DFT results

LDA on r2SCAN+rVV10 geometries predicts that a freestanding Hf0.5Zr0.5O2 membrane with (011) faces and 8 cation layers, derived from the polar oIII polymorph (Pca2_1) (polar c axis, alternating Hf and Zr planes, under +1.5% biaxial strain, clean surfaces) (remark: not checked against measurements) has an E_rel of the parent bulk at equal strain (ref. unstrained bulk m-phase, P21/c) of 80.7 meV per cation.